Calculated properties

Crystal	Symmetry	Functional	Result	measured
WReB	No. 69	r²SCAN	bulk modulus B 374 GPa	-
AcCrReO6	No. 216	r²SCAN	computed band gap 0.00 eV	-
Tm5Ag12In3	No. 166	PBE	mass density 9.98 g/cc; energy relative to competing phases 25 meV per atom; N(EF) 0.49 per eV per atom	-
Ra2AcNbO6	No. 12	HSE06	cell volume per atom 17.2 Å³ per atom	-
chalcopyrite AgGaS2	I-42d	r²SCAN	E_f -0.63 eV per atom	formation enthalpy -302.8 kJ/mol (298 K, EMF)
CdCrO3(SO4)	P21	r²SCAN	E_f -1.56 eV per atom	-
YbFe4Al8	No. 139	r²SCAN	computed band gap 0.00 eV	-
Sb2SiO5	No. 36	r2SCAN+D4	cell volume per atom 13.5 Å³ per atom	-